Computed values

With HSE06, we obtain for tetragonal Pd₉Au₂Zn (P4/mmm, tetragonal) an average DOS within approximately ±0.4 eV of the Fermi level of 0.723 states/eV per atom.
Calculations on rhombohedral Al₄Hf₂ZrC₆ (R-3m, rhombohedral) with PBEsol yield an average DOS within approximately ±0.4 eV of the Fermi level of 0.138 states/eV per atom.
With optPBE-vdW, we obtain for ZrTi2Co6P6 (Fmmm) an average DOS within approximately ±0.4 eV of the Fermi level of 0.660 states/eV per atom, a spin polarization around the Fermi energy of 1.48 % and a largest on-site spin moment of 0.467 μB.
Calculations on orthorhombic NbPtSi (Pnma, orthorhombic) with r2SCAN yield an average DOS within approximately ±0.4 eV of the Fermi level of 0.525 states/eV per atom.
Calculations on Seᵢ× in tetragonal La₅GeSe₄ (I4/m, tetragonal) (30-atom cell) with PBEsol yield an average DOS within approximately ±0.4 eV of the Fermi level of 0.455 states/eV per atom.
With SOGGA, we obtain for In_{Al} (site 4 of 6) in trigonal AgCu₃Al₆ (P3m1, trigonal) (1 in 24) an average DOS within approximately ±0.4 eV of the Fermi level of 0.280 states/eV per atom.
With r2SCAN+rVV10, we obtain for Cu_{Co} in cubic TaCo₂Al (Fm-3m, cubic) (1 in 16) an average DOS within approximately ±0.4 eV of the Fermi level of 0.279 states/eV per atom, a spin polarization around the Fermi energy of 36.77 %, a net spin magnetic moment per cell of 15.5 μB and a largest on-site spin moment of 1.227 μB.
With rev-vdW-DF2, we obtain for V_{Cu}× in rhombohedral Mg₂IrCuO₆ (R3, rhombohedral) (40-atom cell) an average DOS within approximately ±0.4 eV of the Fermi level of 0.598 states/eV per atom.
With r2SCAN, we obtain for Ru substituting for Hf (15-fold site) in Hf5Ge3 (P63/mcm) (1 in 20) an average DOS within approximately ±0.4 eV of the Fermi level of 0.505 states/eV per atom.
Calculations on Br_{Se} in tetragonal Sc₂CuSe₄ (I4₁/amd, tetragonal) (1 in 16) with r2SCAN yield an average DOS within approximately ±0.4 eV of the Fermi level of 0.464 states/eV per atom.
With PBEsol, we obtain for V_{Ge}× (site 3 of 7) in orthorhombic ordered Sn₀.₃Ge₀.₇ (Imm2, orthorhombic) (30-atom cell) an average DOS within approximately ±0.4 eV of the Fermi level of 0.269 states/eV per atom.
With HSE06, we obtain for V_{Pd}× (next to 6 Pd and 8 Sc) in tetragonal MgSc₂Pd₃ (P4/mmm, tetragonal) (24-atom cell) an average DOS within approximately ±0.4 eV of the Fermi level of 0.472 states/eV per atom.
Calculations on Ga_{Al} in tetragonal Hf₂Ir₂CoNiAl₂ (P-4m2, tetragonal) (12.5% Ga) with PBEsol yield an average DOS within approximately ±0.4 eV of the Fermi level of 0.535 states/eV per atom, a spin polarization around the Fermi energy of 8.94 %, a net spin magnetic moment per cell of 4.151 μB and a largest on-site spin moment of 1.016 μB.
With r2SCAN, we obtain for Mn_{Ru} (next to 3 Al, 1 Co, 7 Cu and 3 Ru) in rhombohedral Ru₂CoCu₄Al (R3m, rhombohedral) (1 in 8) an average DOS within approximately ±0.4 eV of the Fermi level of 0.498 states/eV per atom, a spin polarization around the Fermi energy of -8.17 %, a net spin magnetic moment per cell of 16.21 μB and a largest on-site spin moment of 3.679 μB.
Calculations on B_{C} in monoclinic Hf₄SiC₂ (P2₁/m, monoclinic) (1 in 8) with r2SCAN yield an average DOS within approximately ±0.4 eV of the Fermi level of 0.385 states/eV per atom.
With PBEsol, we obtain for orthorhombic Cu₄In₃Sn (Pmm2, orthorhombic) an average DOS within approximately ±0.4 eV of the Fermi level of 0.312 states/eV per atom.
With r2SCAN+SOC, we obtain for orthorhombic Sr₂MgGa₃Al₄ (C222, orthorhombic) an average DOS within approximately ±0.4 eV of the Fermi level of 0.240 states/eV per atom.
With PBEsol, we obtain for Sn_{W} in chi-WCo₃ (1 in 6) an average DOS within approximately ±0.4 eV of the Fermi level of 0.965 states/eV per atom and a spin polarization around the Fermi energy of -2.13 %.
Calculations on Pt_{Ag} in tetragonal AuAg₂ (I4/mmm, tetragonal) (1 in 18) with HSE06 (remark: doubtful) yield an average DOS within approximately ±0.4 eV of the Fermi level of 0.212 states/eV per atom.
With mBEEF, we obtain for trigonal HfSnSe₂Te₂ (P3m1, trigonal) an average DOS within approximately ±0.4 eV of the Fermi level of 0.170 states/eV per atom.
Calculations on Ir_{Pt} in L12 MnPt₃ (4.17% Ir) with r2SCAN yield an average DOS within approximately ±0.4 eV of the Fermi level of 0.675 states/eV per atom, a spin polarization around the Fermi energy of 17.09 % and a largest on-site spin moment of 3.989 μB.
With r2SCAN, we obtain for V_{Mg}× (next to 2 Al and 10 Mg) in hexagonal Mg₁₄CuAl (P-6m2, hexagonal) (48-atom cell) an average DOS within approximately ±0.4 eV of the Fermi level of 0.335 states/eV per atom.
Calculations on Se_{Pd}× (next to 6 Se) in rhombohedral Pd₃Se₄ (R-3m, rhombohedral) (28-atom cell) with r2SCAN yield an average DOS within approximately ±0.4 eV of the Fermi level of 0.417 states/eV per atom.
Calculations on Se_{B} in trigonal YNi₃AuB (P-31m, trigonal) (1 in 6) with PBEsol yield an average DOS within approximately ±0.4 eV of the Fermi level of 0.502 states/eV per atom.